Computed values

## NbFeNi (Pma2)
SOGGA results
density of electronic states g(E) within roughly 0.4 eV on either side of the Fermi level: 1.334 states/eV per atom
spin polarization P close to the Fermi level: -2.40 %
highest spin moment of any atom: 0.921 Bohr magnetons

## TiMoGe (Pnma)
rev-vdW-DF2 results
density of electronic states g(E) within roughly 0.4 eV on either side of the Fermi level: 0.565 states/eV per atom

## Sc8Pt4Cu2ZnCd (P2/m), -2.4% equibiaxial strain in (001), other strain components zero
r2SCAN+SOC results
density of electronic states g(E) within roughly 0.4 eV on either side of the Fermi level: 0.546 states/eV per atom

## TaCo (Pmma)
WC results
density of electronic states g(E) within roughly 0.4 eV on either side of the Fermi level: 1.036 states/eV per atom

## CrWN2 (Cm), biaxially strained by -1.5% in the (001) plane
r2SCAN results
density of electronic states g(E) within roughly 0.4 eV on either side of the Fermi level: 0.354 states/eV per atom
highest spin moment of any atom: 2.831 Bohr magnetons

## V6MnCo (Cmmm), +1.5% biaxial strain in the (010) plane
r2SCAN results
density of electronic states g(E) within roughly 0.4 eV on either side of the Fermi level: 0.888 states/eV per atom
E_strain: 7.626 meV atom⁻¹
mean biaxial stress (tension positive): 6.321 GPa

## TaNi3Ge2 (P63/mmc)
r2SCAN results
density of electronic states g(E) within roughly 0.4 eV on either side of the Fermi level: 0.544 states/eV per atom

## titanium disulphide (TiS2) (Pa-3)
GFN1-xTB (tight binding) results
density of electronic states g(E) within roughly 0.4 eV on either side of the Fermi level: 1.791 states/eV per atom
VRH shear modulus G: 63.07 GPa
polycrystalline Young's modulus (Hill): 155.1 GPa
E − E_1T: -98.51 meV atom⁻¹
VRH Poisson's ratio: 0.230
polycrystalline P-wave velocity: 6.922 km s⁻¹

## Pt3Pd4Ge4 (P3m1), with the lattice vectors of Pt3Ni4Ge4
r2SCAN results
density of electronic states g(E) within roughly 0.4 eV on either side of the Fermi level: 0.312 states/eV per atom

## Au2Cu2SnBi (Cmcm)
r2SCAN results
density of electronic states g(E) within roughly 0.4 eV on either side of the Fermi level: 0.337 states/eV per atom

## Mn3Se4 (P63/m), spin-restricted
MS0 results
density of electronic states g(E) within roughly 0.4 eV on either side of the Fermi level: 0.513 states/eV per atom

## W3Ti2Si2C7 (R3m), +2% [0001] uniaxial strain
r2SCAN-L results
density of electronic states g(E) within roughly 0.4 eV on either side of the Fermi level: 0.408 states/eV per atom

## Sr3TiFe2O9 (P4/mmm)
TM results
density of electronic states g(E) within roughly 0.4 eV on either side of the Fermi level: 0.197 states/eV per atom
spin polarization P close to the Fermi level: -23.34 %
highest spin moment of any atom: 2.925 Bohr magnetons

## NbPt3 (P21/m)
HSE06 results
density of electronic states g(E) within roughly 0.4 eV on either side of the Fermi level: 0.318 states/eV per atom

## TiMo3Se2Te6 (P3m1), biaxially strained by -0.5% in the (0001) plane
LDA results
density of electronic states g(E) within roughly 0.4 eV on either side of the Fermi level: 0.323 states/eV per atom

## Zn2PtO4 (Imma), Imma order with 62% unlike pairs
PBEsol results
density of electronic states g(E) within roughly 0.4 eV on either side of the Fermi level: 0.504 states/eV per atom
energy relative to the Cmmm ordering: 336.4 meV atom⁻¹

## YNbN2 (P3m1), P3m1-ordered, unlike-pair fraction 12%
r2SCAN results
density of electronic states g(E) within roughly 0.4 eV on either side of the Fermi level: 0.302 states/eV per atom
energy relative to the P63/mmc ordering: 221.8 meV atom⁻¹

## Ta2Nb2MoP5 (P-6m2), P-6m2 order with 20% unlike pairs
MS1 results
density of electronic states g(E) within roughly 0.4 eV on either side of the Fermi level: 0.286 states/eV per atom

## PbSi2 (P3m1), on the lattice of SnSi2
PBEsol results
density of electronic states g(E) within roughly 0.4 eV on either side of the Fermi level: 0.139 states/eV per atom

## Ga3Se3S (R-3m)
SCAN results
density of electronic states g(E) within roughly 0.4 eV on either side of the Fermi level: 0.264 states/eV per atom

## Co4FePtNi12 (P-1), +2% [100] uniaxial strain
HSE06 results
density of electronic states g(E) within roughly 0.4 eV on either side of the Fermi level: 0.261 states/eV per atom
spin polarization P close to the Fermi level: -20.25 %
highest spin moment of any atom: 3.349 Bohr magnetons

## Ga2AlTe4 (Fmm2)
WC results
density of electronic states g(E) within roughly 0.4 eV on either side of the Fermi level: 0.224 states/eV per atom

## Cr5B3 (I4/mcm), at 12 GPa
AM05 results
density of electronic states g(E) within roughly 0.4 eV on either side of the Fermi level: 0.777 states/eV per atom

## Sc2Ni9Ga (P4/mmm)
SCAN+rVV10 results
density of electronic states g(E) within roughly 0.4 eV on either side of the Fermi level: 0.603 states/eV per atom
spin polarization P close to the Fermi level: -50.72 %
highest spin moment of any atom: 0.426 Bohr magnetons

## Fe2Rh5Cu (I4/mmm)
PBEsol results
density of electronic states g(E) within roughly 0.4 eV on either side of the Fermi level: 1.221 states/eV per atom
highest spin moment of any atom: 2.758 Bohr magnetons

## Ti3ZrS3Se5 (Cm)
OFR2 results
remark: doubtful: the average over energy may be far from the value at the Fermi level itself, and can even change the other way
density of electronic states g(E) within roughly 0.4 eV on either side of the Fermi level: 0.275 states/eV per atom

## Ga3NAs2 (P3m1)
PBEsol results
density of electronic states g(E) within roughly 0.4 eV on either side of the Fermi level: 0.098 states/eV per atom

## PuO (R-3m)
rVV10+U results
remark: doubtful
density of electronic states g(E) within roughly 0.4 eV on either side of the Fermi level: 0.436 states/eV per atom

## Sr2AgHgBi2 (P3m1), +0.75% biaxial strain in the (0001) plane
r2SCAN+rVV10+SOC results
density of electronic states g(E) within roughly 0.4 eV on either side of the Fermi level: 0.236 states/eV per atom

## NpSi3 (P4/mmm), biaxially strained by +2.4% in the (001) plane
WC results
density of electronic states g(E) within roughly 0.4 eV on either side of the Fermi level: 1.149 states/eV per atom
highest spin moment of any atom: 2.526 Bohr magnetons

## MnPt3 (P4/mmm), biaxially strained by +2.4% in the (001) plane
AM05 results
density of electronic states g(E) within roughly 0.4 eV on either side of the Fermi level: 0.907 states/eV per atom
highest spin moment of any atom: 3.389 Bohr magnetons
observed: unstrained MnPt3 (Cu3Au type, Pm-3m): ordered moment = 3.64 μB (for Mn, ordered state)

## 1T'-molybdenum(IV) telluride, external pressure of 1 GPa
r2SCAN+D3(BJ) results
density of electronic states g(E) within roughly 0.4 eV on either side of the Fermi level: 0.330 states/eV per atom